First-principles data

## Co3Fe in P4/mmm, +1% biaxial strain in the (001) plane
MACE-MPA-0 (machine-learned potential) results
remark: doubtful: it relaxed to a cell whose proportions differ from the given one's by over 8%
strain-induced change in total energy: 0.488 meV atom⁻¹
average in-plane stress (tensile positive): 0.650 GPa